[r2SCAN meta-GGA] ZnRu3V2 (P4/mmm, No. 123), Au_Ru center (next to 6 Ru and 8 V), substitution level 1/12: substitution energy = 1.3 eV
[DFT (PBEsol)] AlTi3C (Pm-3m, No. 221), Sc_Ti center, substitution level 1/24: substitution energy = 0.3 eV
[DFT (PBEsol)] In4Ni2Sc3 (P-6, No. 174), Ga_In center (11-fold site), substitution level 1/12: substitution energy = -0.4 eV
[PET-OMat-S (machine-learned potential)] AlCuCoTa (F-43m, No. 216), Ir_Co center, substitution level 1/8: substitution energy = -0.8 eV
[MACE-MPA-0 (machine-learned potential)] Ir3Si (I4/mcm, No. 140), Sc_Ir center (13-fold site), substitution level 1/24: substitution energy = -1.3 eV
[r2SCAN meta-GGA] Mo3Rb2As3 (P-6m2, No. 187), Cs_Rb center (site 1 of 2), substitution level 1/8: substitution energy = -0.1 eV
[SevenNet-l3i5 (machine-learned potential)] ordered Ga0.75Al0.25P0.75As0.25 (Pmm2, No. 25), Zn_Al center, substitution level 1/4: substitution energy = 0.7 eV
[r2SCAN meta-GGA] dihafnium silicide (I4/mcm, No. 140), Pb_Hf center, substitution level 1/16: substitution energy = 2.5 eV
[DFT-LDA] SnSrLi2Se4 (I-42m, No. 121), Na_Li center, substitution level 1/8 (remark: doubtful: it includes the strain energy of another functional's geometry): substitution energy = 0.4 eV
[MACE-MPA-0 (machine-learned potential)] Bi2Pd (Fm-3m), Sb substituting for Bi, 1 in 16: substitution energy = 0.0 eV
[HSE06 hybrid DFT] Cu2ZnGeTe4 (I-42m), Sn substituting for Te, 1 in 16 (remark: doubtful: it includes the strain energy of another functional's geometry): substitution energy = 2.0 eV
[PET-MAD-S 1.6 (machine-learned potential)] Au2MgF8 (P21/c, No. 14), Cl_F center (site 1 of 4), substitution level 1/32: substitution energy = 1.7 eV
[DFT (PBEsol)] CuBa2LiP2 (P-6m2, No. 187), Zn_Li center, substitution level 1/4: substitution energy = 0.3 eV
[r2SCAN meta-GGA] WTaS3Se (P1, No. 1), Cl_Se center (next to 2 Ta and 1 W), substitution level 1/4 (remark: doubtful: it includes the strain energy of another functional's geometry): substitution energy = -0.9 eV
[DFT (PBEsol)] PdPtGe4 (R-3m, No. 166), Ag_Pt center, substitution level 1/4: substitution energy = 1.8 eV
[DFT (PBEsol)] La6As2SbBi3 (P-1), Te substituting for Bi (site 2 of 2), 1 in 9: substitution energy = -1.6 eV
[TM] In6GaAs7 (Cm), Te substituting for As (site 3 of 7), 1 in 21 (remark: doubtful: it includes the strain energy of another functional's geometry): substitution energy = 0.3 eV
[DFT (PBEsol)] ZrTi7N8 (Cmmm), O substituting for N (site 1 of 3), 1 in 16: substitution energy = -1.6 eV
[r2SCAN-L] Mo2TiWS8 (P3m1, No. 156), Nb_Mo center (site 1 of 2), substitution level 1/6 (remark: doubtful: it includes the strain energy of another functional's geometry): substitution energy = -0.6 eV
[GAM] 9R-BaRuO3 (R-3m), Pb substituting for Ru (site 2 of 2), 1 in 6 (remark: doubtful: it includes the strain energy of another functional's geometry): substitution energy = 0.8 eV
[DFT (PBEsol)] Co3CaB2 (P6/mmm, No. 191), Lu_Ca center, substitution level 1/6: substitution energy = -1.0 eV
[SevenNet-0+D3(BJ) (machine-learned potential)] Al5GaN3P3 (P3m1, No. 156), Sn_P center (next to 4 Al), substitution level 1/12: substitution energy = 1.9 eV
[DFT (PBEsol)] AlCo2Ta (Fm-3m, No. 225), Pd_Co center, substitution level 1/16: substitution energy = 0.5 eV
[PET-OMat-S (machine-learned potential)] ordered TaW0.5Mo0.5S4 (Imm2, No. 44), Br_S center (site 4 of 4), substitution level 1/16 (remark: doubtful: it includes the strain energy of another functional's geometry): substitution energy = 1.0 eV